DFT (PBEsol) predicts that B diffusion along the coherent interface of Rh(111) with Ru(0001) (matched at 1:1 surface cells, rotated by 0°, Ru strained by -0.6% and -0.6%) (remark: the same calculation in r2SCAN missed its lab check; an idealized interface) has an interstitial B migration energy along [-101] of 2.24 eV and an interstitial B migration energy along [1-21] of 2.24 eV.